Calculated properties

[GFN1-xTB (tight binding)] ordered Si0.5Ge0.25Sn0.25 (space group R3m): wavenumber of the lowest-lying optical phonon at the Brillouin zone centre (negative if imaginary) = 41.59 cm-1